DFT results

Formula	System	Functional	Remark	Result
a-Si₃N₄ with 4.3 NH₂/nm² and 4.3 NH/nm²	reaction N-H* + Ru(C6H6)(chd) → N-Ru(C6H6)(chd·H)* (Ru(C6H6)(chd) = (benzene)(1,3-cyclohexadiene)ruthenium), cell footprint 1.16 nm², gas pressure set to 10 Pa	transition-state theory on HSE06-D3(BJ)//r2SCAN+rVV10	r2SCAN+rVV10 missed its lab check on sticking probabilities; a lower path may exist; its edge-sharing tetrahedra may be unusually reactive; one patch of a glass that a learned potential made; other bonds change too; the product can fall back, so it assumes a further step that takes 1 s; the slab has a lower form	log10 of the net rate per site in s⁻¹, ignoring competing reactions (150 °C) -15.2; log10 of the net rate per site in s⁻¹, ignoring competing reactions (250 °C) -15.2; log10 of the net rate per site in s⁻¹, ignoring competing reactions (350 °C) -15.2; log10 of the net rate per site in s⁻¹, ignoring competing reactions (450 °C) -15.2
amorphous SiO₂ with 4.1×10¹⁴ OH/cm²	reaction O-H* + MoCl5 → O-MoCl4* + HCl at a full inhibitor layer of methanesulfonic acid (bound by MeSO3H + OH* → CH3SO3* + H2O; 3.4 per nm²), less one molecule per cell,, cell footprint 1.45 nm², gas pressure set to 10 Pa	transition-state theory on optB88-vdW//r2SCAN+rVV10	not checked against measurements; an unconfirmed saddle; one patch of a glass that a learned potential made; the separated products may be too high; the slab has a lower form; with estimated vibrations	log10 of the net rate per site in s⁻¹, ignoring competing reactions (250 °C) -7.3; log10 of the net rate per site in s⁻¹, ignoring competing reactions (400 °C) -6.0; log10 of the net rate per site in s⁻¹, ignoring competing reactions (550 °C) -5.1
clean (0001) surface of ruthenium	reaction Hf(MeCp)2Me(OMe) → C14H19HfO* + H* (by C-H scission; Hf(MeCp)2Me(OMe) = methoxo(methyl)bis(methylcyclopentadienyl)hafnium) at a full inhibitor layer of (dimethylamino)trimethylsilane (bound by SiMe3(NMe2) → SiC5H14N* + ½ H2; 1.9 per nm²), cell footprint 1.57 nm², gas pressure set to 10 Pa	transition-state theory on optB88-vdW//r2SCAN+rVV10	not checked against measurements; an unconfirmed saddle; assumes that the H is carried off; the inhibitors move aside, over an unknown barrier; with estimated vibrations	log10 of the net rate per site in s⁻¹, ignoring competing reactions (150 °C) -5.2; log10 of the net rate per site in s⁻¹, ignoring competing reactions (250 °C) -5.1; log10 of the net rate per site in s⁻¹, ignoring competing reactions (350 °C) -5.0
clean (110) surface of tungsten	reaction Hf(NMe2)4 → Hf(NMe2)3* + NMe2* (Hf(NMe2)4 = tetrakis(dimethylamido)hafnium) at a full inhibitor layer of methanesulfonic acid (bound by MeSO3H → CH3SO3* + ½ H2; 6.1 per nm²), less one molecule per cell,, cell footprint 1.48 nm², gas pressure set to 10 Pa	transition-state theory on optB88-vdW//r2SCAN+rVV10	not checked against measurements; a lower path may exist; from a constrained structure, not a true saddle; its electronic state is in doubt; the final products' energy is unknown; the inhibitors move aside, over an unknown barrier; with estimated vibrations	log10 of the net rate per site in s⁻¹, ignoring competing reactions (150 °C) -37.6; log10 of the net rate per site in s⁻¹, ignoring competing reactions (250 °C) -31.8; log10 of the net rate per site in s⁻¹, ignoring competing reactions (350 °C) -27.8
clean (111) surface of copper	reaction hexyne → C6H9* + H* (by C-H scission; hexyne = 3-hexyne), cell footprint 0.88 nm², gas pressure set to 10 Pa	transition-state theory on optB88-vdW//r2SCAN+rVV10	r2SCAN+rVV10 missed its lab check on sticking probabilities; assumes that the H is carried off	log10 of the net rate per site in s⁻¹, ignoring competing reactions (150 °C) -0.1; log10 of the net rate per site in s⁻¹, ignoring competing reactions (250 °C) 1.0; log10 of the net rate per site in s⁻¹, ignoring competing reactions (350 °C) 0.7; log10 of the net rate per site in s⁻¹, ignoring competing reactions (450 °C) 0.6
amorphous TiO₂ with 4.1×10¹⁴ OH/cm²	reaction O-H* + HfCl4 → O-HfCl3* + HCl, cell footprint 1.46 nm², gas pressure set to 10 Pa	transition-state theory on HSE06-D3(BJ)//r2SCAN+rVV10	r2SCAN+rVV10 missed its lab check on sticking probabilities; one patch of a glass that a learned potential made; with estimated vibrations	log10 of the net rate per site in s⁻¹, ignoring competing reactions (150 °C) 4.1; log10 of the net rate per site in s⁻¹, ignoring competing reactions (250 °C) 4.1; log10 of the net rate per site in s⁻¹, ignoring competing reactions (350 °C) 4.1; log10 of the net rate per site in s⁻¹, ignoring competing reactions (450 °C) 4.0
amorphous Ta₂O₅ with 4.7×10¹⁴ OH/cm²	reaction O-H* + MoO2Cl2 → O-MoO2Cl* + HCl at a full inhibitor layer of bis(dimethylamino)dimethylsilane (bound by SiMe2(NMe2)2 + H* → SiC4H12N* + C2H7N; 3.1 per nm²), cell footprint 1.27 nm², gas pressure set to 10 Pa	transition-state theory on rev-vdW-DF2//r2SCAN+rVV10	not checked against measurements; an unconfirmed saddle; one patch of a glass that a learned potential made; the separated products may be too high; the slab has a lower form; with estimated vibrations	log10 of the net rate per site in s⁻¹, ignoring competing reactions (250 °C) -8.6; log10 of the net rate per site in s⁻¹, ignoring competing reactions (400 °C) -6.9; log10 of the net rate per site in s⁻¹, ignoring competing reactions (550 °C) -5.8
clean (110) surface of molybdenum	reaction SiH2(NEt2)2 → SiH(NEt2)2* + H* (SiH2(NEt2)2 = bis(diethylamino)silane) at a full inhibitor layer of butanethiol (bound by BuSH → C4H9S* + ½ H2; 5.9 per nm²), less one molecule per cell,, cell footprint 1.54 nm², gas pressure set to 10 Pa	transition-state theory on optB88-vdW//r2SCAN+rVV10	not checked against measurements; from a constrained structure, not a true saddle; the final products' energy is unknown; with estimated vibrations	log10 of the net rate per site in s⁻¹, ignoring competing reactions (150 °C) -55.2; log10 of the net rate per site in s⁻¹, ignoring competing reactions (250 °C) -45.3; log10 of the net rate per site in s⁻¹, ignoring competing reactions (350 °C) -38.5
amorphous Al₂O₃ with 7.2×10¹⁴ OH/cm²	reaction MoCl5 → MoCl4* + Cl* at a full inhibitor layer of trichloro(propyl)silane (bound by Si(nPr)Cl3 + H* → SiC3H7Cl2* + HCl; 2.7 per nm²), less one molecule per cell,, cell footprint 1.11 nm², gas pressure set to 10 Pa	transition-state theory on HSE06-D3(BJ)//r2SCAN+rVV10	not checked against measurements; one patch of a glass that a learned potential made; the product can fall back, so it assumes a further step that takes 1 s; the slab has a lower form; with estimated vibrations	log10 of the net rate per site in s⁻¹, ignoring competing reactions (250 °C) -8.6; log10 of the net rate per site in s⁻¹, ignoring competing reactions (400 °C) -9.2; log10 of the net rate per site in s⁻¹, ignoring competing reactions (550 °C) -10.0
amorphous HfO2 with 6.7 OH per nm²	reaction O-[C4H12NSi]* + Hf(NMe2)4 → O-Hf(NMe2)3* + [C4H12NSi]NMe2 (Hf(NMe2)4 = tetrakis(dimethylamido)hafnium) at a full inhibitor layer of bis(dimethylamino)dimethylsilane (bound by SiMe2(NMe2)2 + H* → SiC4H12N* + C2H7N; 1.7 per nm²), 1.19 nm² cell, gas at 10 Pa	transition-state theory on ωB97M-V//r2SCAN+rVV10	not checked against measurements; a higher saddle may lie on the way; an unconfirmed saddle; one patch of a glass that a learned potential made; other bonds change too; with estimated vibrations	log10 of the net rate per site in s⁻¹, ignoring competing reactions (150 °C) -17.8; log10 of the net rate per site in s⁻¹, ignoring competing reactions (250 °C) -15.9; log10 of the net rate per site in s⁻¹, ignoring competing reactions (350 °C) -14.5
pristine TiN(100)	reaction [C2H5S]* + Ru(tmm)(CO)3 → [C2H5S]Ru(tmm)(CO)2* + CO (Ru(tmm)(CO)3 = tricarbonyl(trimethylenemethane)ruthenium) at a full inhibitor layer of ethanethiol (bound by EtSH → C2H5S* + ½ H2; 5.0 per nm²), cell footprint 1.78 nm², gas pressure set to 10 Pa	transition-state theory on r2SCAN+rVV10	not checked against measurements; an unconfirmed saddle; its electronic state is in doubt; other bonds change too; with estimated vibrations	log10 of the net rate per site in s⁻¹, ignoring competing reactions (150 °C) -22.6; log10 of the net rate per site in s⁻¹, ignoring competing reactions (250 °C) -18.8; log10 of the net rate per site in s⁻¹, ignoring competing reactions (350 °C) -16.1